We ran r2SCAN meta-GGA on Pd6GeSi2 [P-62m] and found that its E_f is -0.61 eV atom⁻¹.

When La₂Pd₂GeAs [P6̄m2] is calculated with rev-vdW-DF2, the E_f is -1.07 eV atom⁻¹.

When KNaAl₂Po₃Te [C2] is calculated with r2SCAN+SOC, the E_f is -0.63 eV atom⁻¹.

When Cu2AlBS4 [I-4] is calculated with DFT (PBEsol), the E_f is -0.63 eV atom⁻¹.

We ran r2SCAN meta-GGA on TiCu₂Ga [Fm3̄m] and found that its E_f is -0.27 eV atom⁻¹.

We ran PBEsol+D3(BJ) on CaAuAs [I4₁md] (remark: doubtful: it includes the strain energy of another functional's geometry) and found that its E_f is -0.80 eV atom⁻¹.

We ran DFT (PBEsol) on wurtzite mercury telluride [P6₃mc] and found that its E_f is -0.14 eV atom⁻¹. Experiment gives HgTe (cubic, F-43m) a formation enthalpy of -32.2 kJ/mol (298 K).

We ran RPA@r2SCAN on CaHfIrAl [F4̄3m] and found that its E_f is -0.43 eV atom⁻¹.

When Zn₃Mg [P6₃/mmc] is calculated with HSE06 hybrid DFT (remark: doubtful: it includes the strain energy of another functional's geometry), the E_f is -0.03 eV atom⁻¹.

When Sr₂AuGa₃ [P6̄m2] is calculated with r2SCAN meta-GGA, the E_f is -0.64 eV atom⁻¹.

When Hf₂TaVC₄ [Cmmm] is calculated with DFT (PBEsol), the E_f is -0.72 eV atom⁻¹.

We ran DFT-LDA on Sc₂Co₄BCSi₂ [Amm2] and found that its E_f is -0.72 eV atom⁻¹.